Computed values

## H₈N₂ClF (F4̄3m, cubic)
hybrid DFT (HSE06) results
remark: doubtful: the cell and its end members may not have kept one structure
ΔE_mix vs. P4̄3m H₄NF and P4̄3m H₄NCl: 39.23 meV per atom